orthorhombic Cu$_2$ZnGeTe$_2$S$_2$ [#31]; HSE06; theoretical least direct gap: 1.60 eV; theoretical band gap with spin-orbit coupling: 1.34 eV
orthorhombic MgCd$_2$ZnO$_4$ [#74]; HSE06; theoretical least direct gap: 1.94 eV; theoretical band gap with spin-orbit coupling: 1.93 eV; density: 6.98 g/cm³; energy above competing phases: 85 meV/atom